DFT results

## GeIrSe (P21/c)
G₀W₀@r²SCAN results
calculated E<sub>g</sub>,dir − E<sub>g</sub> (G0W0, no excitonic effects): 0.29 eV

## GeTe<sub>2</sub>Se<sub>2</sub>S<sub>6</sub>O<sub>18</sub>F<sub>6</sub> (P-1)
G₀W₀@r²SCAN results
calculated E<sub>g</sub>,dir − E<sub>g</sub> (G0W0, no excitonic effects): 0.00 eV